Computed values

The (La_Hf–H_i) defect complex in baddeleyite-type HfO2 (charge +1, spin 1/2, about C1 symmetry, nucleus: H with 1 O at 0.98 Å, 1 Hf at 2.33 Å and 1 La at 2.85 Å, part of the defect, 3.95 Å from the atom with the most spin) was studied in HSE06, where its isotropic ¹H hyperfine coupling a equals -0.02 MHz, its axial ¹H hyperfine coupling b (A∥ = a + 2b) equals 0.87 MHz and its net spin on the atom (in its Voronoi cell) equals 0.000 electrons.
The (Si_Al–H_i) defect complex in corundum (Al2O3) (charge -1, spin 1/2, about C3 symmetry, nucleus: H with 1 Si at 1.41 Å and 1 Al at 1.77 Å, part of the defect, 1.41 Å from the atom with the most spin) was studied in HSE06, where its isotropic ¹H hyperfine coupling a equals 12.6 MHz, its axial ¹H hyperfine coupling b (A∥ = a + 2b) equals 4.60 MHz, its net spin on the atom (in its Voronoi cell) equals 0.005 electrons and its net s spin on the atom (in its PAW sphere) equals 0.003 electrons.
Within HSE06, the (Cl_C–H_i) defect complex in 4H-SiC (4H polytype, charge +1, spin 1/2, on the quasi-cubic site of C, about C1 symmetry, nucleus: H with 1 Si at 1.47 Å, part of the defect, 5.31 Å from the atom with the most spin) is found to have an isotropic ¹H hyperfine coupling a of 5.21 MHz, an axial ¹H hyperfine coupling b (A∥ = a + 2b) of 0.28 MHz, a net spin on the atom (in its Voronoi cell) of 0.002 electrons and a net s spin on the atom (in its PAW sphere) of 0.001 electrons.
Hf on Si's site next to interstitial H in alpha-quartz SiO2 [P3221] (charge 0, spin 1/2, about C1 symmetry, nucleus: H with 6 O at 2.30 to 2.53 Å and 1 Hf at 2.34 Å, part of the defect and with the most spin) was studied in PBEsol on HSE06 geometries (remark: this charge is never the stable one), where its isotropic ¹H hyperfine coupling a equals 1276 MHz, its axial ¹H hyperfine coupling b (A∥ = a + 2b) equals 4.91 MHz and its net spin on the atom (in its Voronoi cell) equals 0.763 electrons.
Within r2SCAN on HSE06 geometries, P on N's site next to interstitial H in wurtzite GaN [P63mc] (charge 0, spin 1/2, about Cs symmetry, nucleus: H with 1 P at 1.69 Å, part of the defect and with the most spin) (remark: this charge is never the stable one) is found to have an isotropic ¹H hyperfine coupling a of 723 MHz, an axial ¹H hyperfine coupling b (A∥ = a + 2b) of 2.38 MHz and a net spin on the atom (in its Voronoi cell) of 0.354 electrons.